DFT results

ωB97M-V without VV10//ωB97X-D3(BJ) predicts that gaseous Ru(EtCp)Et (name: ethyl(ethylcyclopentadienyl)ruthenium) has a net dipole moment of 0.67 D.
rev-vdW-DF2 predicts that gaseous SnCl2 (from the crystal with space group Pnma, 4 formula units per primitive cell) has a permanent electric dipole moment (μ) of 3.26 D and a smallest harmonic vibrational wavenumber ν̃_min of 112 cm-1.
ωB97M-V without VV10//ωB97X-D3(BJ) predicts that gaseous RuEt(CO)2 (name: dicarbonyl(ethyl)ruthenium) has a net dipole moment of 2.86 D.
ωB97X-D3(BJ) gives gaseous MoO(CH3O)(OH)I2 a net dipole moment of 2.73 D.
ωB97M-V without VV10//ωB97X-D3(BJ) predicts that gaseous Zn(allyl)Me (name: (allyl)(methyl)zinc) has a net dipole moment of 0.92 D.
PBE0-D3(BJ) gives gaseous BiH2(OtBu) a magnitude of the dipole moment of 1.18 D, an energy of the highest occupied molecular orbital of -7.26 eV, a calculated energy difference between the LUMO and the HOMO of 6.19 eV, an E_ZPVE of 361.6 kJ/mol, a S°(298 K) of 401 J/(mol K) and a harmonic frequency of the strongest IR band of 1785 cm-1.
scalar-relativistic r²SCAN gives the Kr + W system (two neutral atoms in free space) (lowest state found, a positive value means W is the positive end of the dipole) an electric dipole moment μ(r = 2.4 Å) of -3.12 D, an electric dipole moment μ(r = 2.6 Å) of -2.49 D, an electric dipole moment μ(r = 2.8 Å) of -1.90 D, an electric dipole moment μ(r = 3 Å) of -1.40 D and an electric dipole moment μ(r = 3.25 Å) of -0.91 D.
scalar-relativistic r²SCAN predicts that the Co + Au system (two neutral atoms in free space) (lowest state found, a positive value means Au is the positive end of the dipole) has an electric dipole moment μ(r = 0.35 Å) of 1.57 D, an electric dipole moment μ(r = 0.4 Å) of 2.70 D, an electric dipole moment μ(r = 0.45 Å) of 3.07 D, an electric dipole moment μ(r = 0.5 Å) of 2.50 D, an electric dipole moment μ(r = 0.6 Å) of 0.15 D and an electric dipole moment μ(r = 0.7 Å) of 0.61 D.
PBE0-D3(BJ) predicts that gaseous Li(guan) (guan: N,N'-diisopropyl-2-dimethylamidoguanidinato) has a magnitude of the dipole moment of 1.39 D, an energy of the highest occupied molecular orbital of -5.15 eV, a calculated energy difference between the LUMO and the HOMO of 4.63 eV, an E_ZPVE of 761.6 kJ/mol, a S°(298 K) of 518 J/(mol K) and a harmonic frequency of the strongest IR band of 1535 cm-1.
scalar-relativistic r²SCAN gives the V + Bi system (two neutral atoms in free space) (lowest state found, a positive value means Bi is the positive end of the dipole) an electric dipole moment μ(r = 0.3 Å) of -2.95 D, an electric dipole moment μ(r = 0.35 Å) of 2.40 D, an electric dipole moment μ(r = 0.4 Å) of 2.54 D, an electric dipole moment μ(r = 0.45 Å) of 0.63 D, an electric dipole moment μ(r = 0.5 Å) of -2.51 D and an electric dipole moment μ(r = 0.6 Å) of -3.47 D.
rev-vdW-DF2 predicts that gaseous SiBr4 (from the crystal with space group Pa-3, 8 formula units per primitive cell) has a permanent electric dipole moment (μ) of 0.00 D, a smallest harmonic vibrational wavenumber ν̃_min of 81 cm-1 and an average silicon–bromine bond length of 2.211 angstrom.
scalar-relativistic r²SCAN gives the Ni + Ge system (two neutral atoms in free space) (lowest state found, a positive value means Ge is the positive end of the dipole) an electric dipole moment μ(r = 0.25 Å) of -1.13 D, an electric dipole moment μ(r = 0.3 Å) of 0.52 D, an electric dipole moment μ(r = 0.35 Å) of 0.29 D, an electric dipole moment μ(r = 0.4 Å) of 0.25 D, an electric dipole moment μ(r = 0.45 Å) of 1.23 D and an electric dipole moment μ(r = 0.5 Å) of 2.30 D.
ωB97M-V without VV10//ωB97X-D3(BJ) predicts that gaseous Ti(NMe2)4 (name: tetrakis(dimethylamido)titanium (TDMAT)) has a net dipole moment of 0.00 D.
PBE0-D3(BJ) predicts that gaseous RhCp(CO)(py) (py: pyridine) has a magnitude of the dipole moment of 5.04 D, an energy of the highest occupied molecular orbital of -4.77 eV, a calculated energy difference between the LUMO and the HOMO of 3.17 eV, an E_ZPVE of 481.9 kJ/mol, a S°(298 K) of 476 J/(mol K) and a harmonic frequency of the strongest IR band of 2041 cm-1.
ωB97M-V without VV10//ωB97X-D3(BJ) predicts that gaseous ZrH (name: zirconium monohydride) (remark: a ground state's spin is unsure) has a net dipole moment of 2.93 D.
scalar-relativistic r²SCAN gives the Mg + Xe system (two neutral atoms in free space) (lowest state found, a positive value means Xe is the positive end of the dipole) an electric dipole moment μ(r = 1.8 Å) of 5.69 D, an electric dipole moment μ(r = 2 Å) of 5.64 D, an electric dipole moment μ(r = 2.2 Å) of 5.28 D, an electric dipole moment μ(r = 2.4 Å) of 4.66 D, an electric dipole moment μ(r = 2.6 Å) of 3.91 D and an electric dipole moment μ(r = 2.8 Å) of 3.14 D.
scalar-relativistic r²SCAN gives the Rh + In system (two neutral atoms in free space) (lowest state found, a positive value means In is the positive end of the dipole) an electric dipole moment μ(r = 0.35 Å) of -0.58 D, an electric dipole moment μ(r = 0.4 Å) of -1.96 D, an electric dipole moment μ(r = 0.45 Å) of -2.04 D, an electric dipole moment μ(r = 0.5 Å) of -2.59 D, an electric dipole moment μ(r = 0.6 Å) of 1.56 D and an electric dipole moment μ(r = 0.7 Å) of 0.94 D.
ωB97M-V without VV10//ωB97X-D3(BJ) predicts that gaseous Ir(OH)2 (name: dihydroxoiridium) (remark: a ground state's spin is unsure; spin-contaminated) has a net dipole moment of 0.03 D.
PBE0-D3(BJ) predicts that gaseous BCl2(NiPr2) has a magnitude of the dipole moment of 3.36 D, an energy of the highest occupied molecular orbital of -7.40 eV, a calculated energy difference between the LUMO and the HOMO of 7.10 eV, an E_ZPVE of 534.7 kJ/mol, a S°(298 K) of 454 J/(mol K) and a harmonic frequency of the strongest IR band of 1358 cm-1.
scalar-relativistic r²SCAN predicts that the Co + Zr system (two neutral atoms in free space) (lowest state found, a positive value means Zr is the positive end of the dipole) has an electric dipole moment μ(r = 1.2 Å) of 2.56 D, an electric dipole moment μ(r = 1.3 Å) of 2.57 D, an electric dipole moment μ(r = 1.4 Å) of 1.60 D, an electric dipole moment μ(r = 1.5 Å) of 1.72 D, an electric dipole moment μ(r = 1.6 Å) of 1.80 D and an electric dipole moment μ(r = 1.8 Å) of 1.95 D.
ωB97X-D3(BJ) gives gaseous Al(OB(OSiH3)2)(CH3CH(CH3)O)(CH3) a net dipole moment of 2.66 D.
PBE0-D3(BJ) predicts that gaseous Fe(C4H6)(CO)3 (C4H6: butadiene) has a magnitude of the dipole moment of 2.17 D, an energy of the highest occupied molecular orbital of -6.85 eV, a calculated energy difference between the LUMO and the HOMO of 6.23 eV, an E_ZPVE of 304.5 kJ/mol, a S°(298 K) of 426 J/(mol K) and a harmonic frequency of the strongest IR band of 2101 cm-1.
scalar-relativistic r²SCAN gives an isolated pair of neutral V and Pt atoms (lowest electronic state found, positive if the Pt end is positive) an electric dipole moment μ(r = 0.7 Å) of -2.91 D, an electric dipole moment μ(r = 0.8 Å) of -2.59 D, an electric dipole moment μ(r = 0.9 Å) of -2.71 D, an electric dipole moment μ(r = 1 Å) of -2.95 D, an electric dipole moment μ(r = 1.1 Å) of -3.08 D and an electric dipole moment μ(r = 1.2 Å) of -2.28 D.
ωB97M-V without VV10//ωB97X-D3(BJ) gives gaseous MoO2ClBr (name: bromochlorodioxomolybdenum) a net dipole moment of 1.17 D.